[LDA] ordered GaTe₀.₅Se₀.₅ (P6̄m2, #187): lowest optical phonon at the zone centre (negative if imaginary) = 23.11 cm⁻¹
[HSE06] Cu4Bi (I4/m): volume = 15.3 Å³ per atom
[r2SCAN+rVV10] Sc2Te3 (P-3m1): computed band gap = 0.71 eV
[rVV10] ZnBiCl (Cmcm, #63): formation energy = -0.54 eV per atom